We ran harmonic transition-state theory on RPBE//rev-vdW-DF2 on *CH$_3$CHCHC(CH$_3$)O → *CH$_3$CCHC(CH$_3$)O + *H over Mo(110) and found that its base-10 logarithm of the forward reaction rate constant in s⁻¹ at 200 °C is 10.8, its base-10 logarithm of the forward reaction rate constant in s⁻¹ at 300 °C is 11.3, its base-10 logarithm of the forward reaction rate constant in s⁻¹ at 400 °C is 11.6, its common logarithm of the rate constant of the back reaction in s⁻¹ per site, at 300 °C and unit coverages is 3.9 and its log10 of the fraction of gas-phase collisions with the surface that lead to reaction at 300 °C is 0.0.
We ran DFT-PBEsol on the Σ3 (111)[1-10] symmetric tilt grain boundary in CsCl-type IrAl (pulled along its normal at 0 K with the lateral lattice held, 32-site bicrystal 4.2 Å across at its narrowest with boundaries 14 Å apart) (remark: not checked against measurements) and found that its change in the ideal tensile strength from the perfect crystal's (that being pulled the same way in its smallest cell) is -16.5 %.
When an aluminum vacancy (V$_\text{Al}$) in RhAl (Pm-3m) is calculated with r2SCAN + dilute-defect thermodynamics (remark: this method missed its lab check on diffusion in compounds), the apparent activation energy of defect formation at 300 °C in the perfectly stoichiometric compound is 0.84 eV, the effective defect formation energy E$_f$,eff from the local Arrhenius slope of concentration at 300 °C, off-stoichiometric with 0.2 at.% excess Al is 1.69 eV and the effective defect formation energy E$_f$,eff from the local Arrhenius slope of concentration at 300 °C, off-stoichiometric with 0.2 at.% excess Rh is 0.00 eV.
When dissociation of adsorbed CHCHCH into CHCHC* and H* on Si-terminated C54 TiSi$_2$(111) is calculated with rev-vdW-DF2 (remark: this method missed its lab check), the reaction barrier measured from the adsorbed reactant is 1.42 eV.
When Se on O's site in alpha-Al2O3 (R-3c) (net spin 1 μB at charge +3 and 0 μB at charge +2, in a metastable form at charge +3 and +2) is calculated with DFT-HSE06 (remark: one charge is never the lowest (negative U); one vibration describes it poorly; such barriers missed their lab check, and real ones can be far lower), the Marcus barrier height for electron trapping at the defect with charge +3 is 1.39 eV, the classical hole-capture energy barrier from the crossing of the configuration-coordinate curves, initial charge +2 is 0.17 eV and the E$_b$ (Marcus), hole capture, q = +2 is 0.02 eV.
When single Mn atom on unsupported 1H-phase MoTe$_2$ monolayer with one substitutional O at an upper-face Te site (transition-state structure for through-plane migration across the sheet) is calculated with r2SCAN+rVV10, the E$_{def}$ of the sheet is 3.22 eV.
When the reaction O(surface) + 2 HF(g) → 2 F(surface) + H2O(g) on initially bare (010) surface of α-MoO$_3$ after O → 2 F exchange at 1.5 O sites per nm² (surface area of 1.29 nm² per cell) is calculated with RPBE//r2SCAN+rVV10 (remark: not checked against measurements; the slab may be too thin), the mean differential reaction energy over the range from zero to this coverage is -0.10 eV and the coverage-averaged reaction energy, 0.8 nm⁻² → this coverage is -0.34 eV.
When gaseous TiCl(NMe2) (name: chloro(dimethylamido)titanium) is calculated with ωB97M-V without VV10//ωB97X-D3(BJ), the total dipole moment is 4.49 D.